Calculated properties

| Crystal | Space group | System | Theory | Result |
|---|---|---|---|---|
| Na1 O4 Sc1 Sn1 | No. 26 | - | DFT (r2SCAN) | bulk elastic modulus 128 GPa |
| Cd1 S16 Ti9 | No. 164 | - | DFT (r2SCAN) | mass per unit volume 3.51 g/cm^3; cohesive energy (E_coh) 5.00 eV atom⁻¹; electronic DOS g(E_F) 0.491 per eV per atom |
| Ca2AlTaO6 | P21/c | (11-2) surface | DFT (r2SCAN) | γ_surf 1.60 J/m² |
| Tl23Cu8MoBr48 | P-1 | - | r²SCAN+U+rVV10 | heat of formation -0.73 eV atom⁻¹ |